Simulation summary

Within DFT (r2SCAN), Pd₅Ru (Cmmm) is found to have a volume of 14.7 A^3/atom.
Nb₅V₅Cr₂ (Pmmm) (superlattice period 1 + 1) was studied in DFT (PBEsol), where its volume equals 14.6 A^3/atom.
Within DFT (r2SCAN), NiZn₃ (I4/mmm) is found to have a computed energy gap of 0.00 eV.
ordered Ga₀.₅Al₀.₅P₀.₇₅Sb₀.₂₅ (P3m1) was studied in DFT (PBEsol), where its formation energy per atom equals -0.34 eV/atom.
Within TM, ordered CdSi₀.₅Ge₀.₅N₂ (I4̄) (superlattice period 1 + 1) is found to have an effective mass of electrons of 0.21 m₀.
Al2SbAs (P-421m) (2 + 2 superlattice) was studied in sX-LDA, where its strong optical absorption onset E_onset at 10 μm⁻¹ equals 2.632 eV, its reflectance at 589 nm equals 31.68 %, its n(589 nm) equals 3.574, its optical constant k at λ = 589 nm equals 0.065, its n(193 nm) equals 1.212 and its optical constant k at λ = 193 nm equals 2.401.
Within MGGAC, ordered Cd₀.₅Hg₀.₅Te (P4/mmm) (superlattice period 1 + 1) is found to have a D(E) averaged from about 0.4 eV below to about 0.4 eV above EF of 0.357 states/eV per atom.
Within DFT (PBEsol), Sc₂NiRuGa₂ (Pmma) (superlattice period 2 + 2) is found to have a D(E) averaged from about 0.4 eV below to about 0.4 eV above EF of 0.789 states/eV per atom.
MoPdPt (Cmme) (2 + 2 superlattice) was studied in DFT (PBEsol), where its Debye temperature from elastic constants equals 382.2 K.
Ga₂TeSSe (Cc) was studied in DFT (PBEsol), where its directional harmonic mean hole mass ⟨1/mh*⟩⁻¹ equals 0.424 m₀.
Within BEEF-vdW, NbMoS₄ (R3m) (superlattice period 2 + 2) is found to have a D(E) averaged from about 0.4 eV below to about 0.4 eV above EF of 0.376 states/eV per atom.
Within MACE-MPA-0 (machine-learned potential), TaTiCo₆ (P4/nmm) (superlattice period 2 + 2) is found to have a bulk modulus B of 194 GPa.
Ti6AgAu (Pm-3) (1 + 1 superlattice) was studied in PET-OMAD-S (machine-learned potential), where its Debye temperature from elastic constants equals 387.7 K.
Within DFT (r2SCAN), Co₄Ni₄N (Pmm2) (superlattice period 2 + 2) is found to have a D(E) averaged from about 0.4 eV below to about 0.4 eV above EF of 0.968 states/eV per atom, a degree of spin polarisation around EF of -67.64 % and a maximum spin magnetic moment on a single atom of 2.046 μ_B.
Within DFT (LDA), CrFeIr₂ (Pmm2) (superlattice period 1 + 1) is found to have a D(E) averaged from about 0.4 eV below to about 0.4 eV above EF of 0.939 states/eV per atom.
ordered Cu₂GeSe₁.₅S₁.₅ (Pmm2) (superlattice period 2 + 2) was studied in TM (remark: doubtful: it includes the strain energy of another functional's geometry), where its formation energy per atom equals -0.22 eV/atom.